HISS predicts that the (110) surface of CrSr2BaF8 (space group P-1) (7.1 Å thick film) (remark: doubtful: it includes the strain energy of another functional's geometry) has a surface energy of 0.31 J/m².
r2SCAN meta-GGA gives the (100) surface of Al7Ga5 (space group C2/m) (6.6 Å thick film) a surface energy of 0.67 J/m².
MACE-MPA-0 (machine-learned potential) gives the (101) surface of Mn2TaTi3 (space group P4/mmm) (11.3 Å thick film) a surface energy of 2.18 J/m².
HISS predicts that the (010) surface of GeSi3C3Sn (space group Amm2) (10.3 Å film) (remark: doubtful: it includes the strain energy of another functional's geometry) has a surface energy of 1.83 J/m².
GGA-PBEsol gives the (001) surface of NaP (space group P212121) (10.0 Å film) a surface energy of 0.33 J/m².
GGA-PBEsol gives the (001) surface of epsilon-FeSi (6.6 Å thick film) (remark: doubtful) a surface energy of 2.58 J/m².
HSE06 hybrid DFT gives the (10-10) surface of Cu4ScLa (space group P6/mmm) (3.7 Å thick film) (remark: doubtful: it includes the strain energy of another functional's geometry) a surface energy of 1.35 J/m².
PET-MAD-S 1.6 (machine-learned potential) predicts that the (100) surface of GaMgSrGe2 (space group I-4m2) (8.6 Å thick film) has a surface energy of 0.82 J/m².